Computed values

KRbAl2As2O (P-1) by CAM-B3LYP (remark: doubtful: it includes the strain energy of another functional's geometry) -> alloy formation enthalpy from the C2/m parent compounds Rb2Al2As2O and K2Al2As2O 2.535 meV/atom
KRb3Al4As4O2 (P1) by CAM-B3LYP (remark: doubtful: it includes the strain energy of another functional's geometry) -> alloy formation enthalpy from the C2/m parent compounds Rb2Al2As2O and K2Al2As2O 1.737 meV/atom
ordered K1.5Rb0.5Al2As2O (P1) by CAM-B3LYP (remark: doubtful: it includes the strain energy of another functional's geometry) -> alloy formation enthalpy from the C2/m parent compounds Rb2Al2As2O and K2Al2As2O 2.286 meV/atom